Relaxed structures from a DFT study of AlH(CH3)2 adsorbed on Al-terminated γ-TiAl(110) precovered with 8.8 Cl per nm²

They can include metastable forms and reference structures, such as a clean host or a free molecule. Learned potentials proposed many of the starting structures, and made any amorphous part.

A slab (Al48Cl12Ti36), relaxed in rev-vdW-DF2 with the first 48 atoms held:
96
Lattice="12.1905 0 0 -4.0635 11.2331 0 0 0 27.5" pbc="T T F"
Al 0 1.404 6
Al 4.064 1.404 6
Al 8.127 1.404 6
Al 0 4.212 6
Al 4.064 4.212 6
Al 8.127 4.212 6
Al 0 7.021 6
Al 4.064 7.021 6
Al 8.127 7.021 6
Al 0 9.829 6
Al 4.064 9.829 6
Al 8.127 9.829 6
Ti 2.032 0 7.404
Ti 6.095 0 7.404
Ti 10.159 0 7.404
Ti 2.032 2.808 7.404
Ti 6.095 2.808 7.404
Ti 10.159 2.808 7.404
Ti -2.032 5.617 7.404
Ti 2.032 5.617 7.404
Ti 6.095 5.617 7.404
Ti -2.032 8.425 7.404
Ti 2.032 8.425 7.404
Ti 6.095 8.425 7.404
Al 0 1.404 8.808
Al 4.064 1.404 8.808
Al 8.127 1.404 8.808
Al 0 4.212 8.808
Al 4.064 4.212 8.808
Al 8.127 4.212 8.808
Al 0 7.021 8.808
Al 4.064 7.021 8.808
Al 8.127 7.021 8.808
Al 0 9.829 8.808
Al 4.064 9.829 8.808
Al 8.127 9.829 8.808
Ti 2.032 0 10.212
Ti 6.095 0 10.212
Ti 10.159 0 10.212
Ti 2.032 2.808 10.212
Ti 6.095 2.808 10.212
Ti 10.159 2.808 10.212
Ti -2.032 5.617 10.212
Ti 2.032 5.617 10.212
Ti 6.095 5.617 10.212
Ti -2.032 8.425 10.212
Ti 2.032 8.425 10.212
Ti 6.095 8.425 10.212
Al 8.134 1.427 11.552
Al 4.05 4.178 11.649
Al 8.107 4.226 11.577
Al 4.095 7.013 11.585
Al 8.129 7.047 11.636
Al 4.089 9.798 11.56
Al -0.002 1.447 11.678
Al 4.018 1.362 11.734
Al -0.022 4.256 11.696
Al 0.024 7.019 11.712
Al -0.018 9.817 11.739
Al 8.143 9.823 11.667
Ti 10.087 0.011 12.895
Ti 6.091 2.784 12.934
Ti 2.198 11.195 12.917
Ti 10.092 2.884 13.005
Ti 6.119 5.593 12.994
Ti 9.996 5.608 13.024
Ti 2.168 5.67 12.996
Ti 6.093 8.418 12.999
Ti 1.974 2.872 13.057
Ti -2.018 8.374 13.056
Ti 2.16 8.418 13.091
Ti -2.15 11.229 13.119
Al 4.206 6.997 14.329
Al 8.132 1.397 14.366
Al 7.988 4.19 14.448
Al 4.263 9.84 14.419
Al 11.459 1.348 14.727
Al 4.89 1.372 14.707
Al 7.435 9.812 14.744
Al 4.905 4.203 14.891
Cl 1.45 4.53 15.007
Cl -1.394 6.786 15.027
Al 7.209 6.987 14.957
Cl 1.745 1.507 15.102
Cl -2.344 9.699 15.098
Al -1.202 3.984 15.174
Al 1.192 7.264 15.188
Al 1.687 9.969 15.272
Cl 7.922 2.626 16.367
Cl 4.51 0.177 16.659
Cl 3.568 9.923 16.7
Cl 7.283 11.191 16.654
Cl 4.378 4.235 16.968
Cl 7.731 7.026 17.035
Cl -1.11 4.151 17.287
Cl 1.203 7.095 17.312
